First-principles data

crystal & space group & system & method & remark & result \\
\hline
GaAs (F-43m) at a substitutional Mn doping level of 6.9×10²⁰ cm⁻³ (Ga-site dopant fraction x = 3.12%) & - & periodic array of neutral dopants, at the undoped r2SCAN lattice, site symmetry -43m, no spin-orbit coupling & LAK on r2SCAN geometries & not checked against measurements & total magnetization per dopant atom 4 μ_B; local magnetization on Mn 4.08 μ_B; magnetic moment on the atoms neighboring Mn -0.21 μ_B \\
the reaction CH2CHCHCH2* → CH2CHCHCH* + H* on Ir(100) & - & - & optB88-vdW//rev-vdW-DF2 & the same calculation in rev-vdW-DF2 missed its lab check & activation energy from the adsorbed reactant 0.48 eV; apparent activation barrier, referenced to the gas-phase reactant -2.46 eV \\
gaseous Ni(CO)2(NCMe) & - & name: (acetonitrile)dicarbonylnickel & ωB97X-D3(BJ) & - & Hirshfeld charge of the nickel atom 0.03 e; lowest Hirshfeld charge on any carbonyl ligand -0.02 e; highest Hirshfeld charge on any carbonyl ligand 0.04 e; Hirshfeld charge of coordinated acetonitrile -0.06 e \\
monoclinic IGZO & P2/m, #10 & Zn on the Ga site complexed with Ga-site Sn, Ga and Zn ordered in rows, charge +1, spin 1/2, about C1 symmetry, nucleus: In with 6 O at 2.15 to 2.23 Å, 4.64 Å from the atom with the most spin & r2SCAN on HSE06 geometries & - & ¹¹⁵In nuclear quadrupole coupling constant 176 MHz; net spin within the atom's Voronoi cell -0.001 electrons \\